Computed values

When (011)-twinned MnP-type NiSi with Ni replaced by Cl at the twin boundary (solute coverage 1.51 atoms/nm²) is calculated with RPBE (remark: not checked against measurements), the ΔE_seg, most stable site, referenced to the like site in bulk NiSi (negative for binding) is -0.71 eV.